DFT results

formula  space group  method  result
Na6OsO6  R-3  DFT (r2SCAN)  mh* (ab plane) 8.1 mₑ; hole effective mass along c 10 mₑ
triclinic Br8 H2 K1 Mo1  P-1, No. 2  r2SCAN+U+rVV10  hole mass 13° off the a-axis 0.64 mₑ; hole mass 18° off the (010) normal 2.3 mₑ; hole effective mass at 5° from the normal to the ab plane 10 mₑ
SrCu2GeS4  P3221  DFT (r2SCAN)  mh* (ab plane) 0.81 mₑ; hole effective mass along c 4.1 mₑ
monoclinic potassium thallium lead chloride K2Tl2PbCl6  C2/m, No. 12  r2SCAN+rVV10  hole effective mass along [101] 0.70 mₑ; hole effective mass along the b axis 5.1 mₑ; hole effective mass mh* at 2° to the [10−1] axis 18 mₑ
orthorhombic lanthanum molybdenum oxide La3MoO7  P2_12_12_1, No. 19  r2SCAN+U  hole effective mass along the b axis 2.4 mₑ; mh* along a 18 mₑ; hole effective mass along c 47 mₑ
monoclinic P2 Se1  P2_1/m, No. 11  r2SCAN+rVV10  hole effective mass at 19° from the normal to the ab plane 0.23 mₑ; hole effective mass along the b axis 0.49 mₑ; hole mass 19° off the a-axis 0.77 mₑ
trigonal potassium calcium yttrium bromide KCaYBr6  P-31c, No. 163  r2SCAN+rVV10  mh* (ab plane) 15 mₑ; hole effective mass along c 1.3 mₑ
orthorhombic barium chromium nitride Ba3CrN4  Pbca, No. 61  DFT (r2SCAN)  hole effective mass along the b axis 7.3 mₑ; hole effective mass along c 12 mₑ; mh* along a 21 mₑ
monoclinic barium indium phosphide Ba3In2P4  C2/c, No. 15  r2SCAN+rVV10  hole eff. mass (3° from c) 0.28 mₑ; hole effective mass at 3° from the a* axis 0.99 mₑ; hole effective mass along the b axis 1.6 mₑ
KNa3Br4  Cmmm  r2SCAN+rVV10  mh* along a 2.8 mₑ; hole effective mass along c 3.0 mₑ; hole effective mass along the b axis 3.0 mₑ
orthorhombic F12 Ge1 Te2  Pnnm, No. 58  DFT (r2SCAN)  hole effective mass along the b axis 2.0 mₑ; hole effective mass along c 4.5 mₑ; mh* along a 5.5 mₑ
orthorhombic potassium thallium niobium oxide K2TlNbO4  Fmm2, No. 42  DFT (r2SCAN)  hole effective mass along the b axis 1.3 mₑ; hole effective mass along c 2.8 mₑ; mh* along a 3.0 mₑ
orthorhombic barium praseodymium copper telluride BaPrCuTe3  Cmcm, No. 63  r2SCAN+rVV10  mh* along a 0.39 mₑ; hole effective mass along c 0.56 mₑ; hole effective mass along the b axis 0.88 mₑ
orthorhombic rubidium ytterbium cobalt oxide RbYbCoO3  Cmcm, No. 63  r2SCAN+U  mh* along a 1.5 mₑ; hole effective mass along c 1.9 mₑ
rhombohedral calcium tin nitride CaSnN2  R-3m, No. 166  DFT (r2SCAN)  mh* (ab plane) 0.89 mₑ; hole effective mass along c 0.64 mₑ
orthorhombic potassium palladium protactinium selenide KPdPaSe3  Cmcm, No. 63  r2SCAN+rVV10  mh* along a 0.68 mₑ; hole effective mass along c 3.2 mₑ